Computed values

Within r²SCAN, Ba₂In₃MgZn₄ (#115) is found to have an elastic constant (C11) of 81.1 GPa, an elastic constant (C12) of 13.8 GPa, an elastic constant (C13) of 34.4 GPa, an elastic constant (C33) of 65.1 GPa, an elastic constant (C44) of 21.5 GPa and an elastic constant (C66) of 21.1 GPa.
Within r²SCAN, BPt₂ (#62) is found to have a states at the Fermi level of 0.31 per eV per atom.
BaNbTeO6 (P-31c) was studied in r²SCAN, where its interband ε2 (0.5 eV) equals 0.00, its interband ε2 (0.75 eV) equals 0.00, its interband ε2 (1 eV) equals 0.00, its interband ε2 (1.25 eV) equals 0.00, its interband ε2 (1.5 eV) equals 0.21 and its interband ε2 (2 eV) equals 4.3.
NiNpO₆Y (#163) was studied in r2SCAN+U, where its hole mass (in the ab plane) equals 9.7 m_e.
La₂PtRh₃ (#166) was studied in r²SCAN, where its reflectance (450 nm) equals 52 %, its reflectance (550 nm) equals 58 %, its reflectance (633 nm) equals 65 % and its reflectance (650 nm) equals 66 %.
NH₄AsO₂ (ammonium metaarsenite) (#14) was studied in r2SCAN+rVV10, where its energy above hull equals 0.0 meV/atom, its cohesive energy equals 3.70 eV/atom and its density equals 2.81 g/cm³.
Within r²SCAN, Ga₄LaNaS₈ (#70) is found to have a gap slope with pressure of 9.2 meV/GPa, a calculated gap slope with log volume of -0.36 eV, a calculated least direct gap slope with log volume of -0.36 eV and a hydrostatic bulk modulus of 39.1 GPa.
AlLa₄Pd₃ (#25) was studied in r²SCAN, where its colour CIELAB (L*) equals 77, its colour CIELAB (a*) equals 1, its colour CIELAB (b*) equals 6 and its colour CIELAB (C*) equals 6.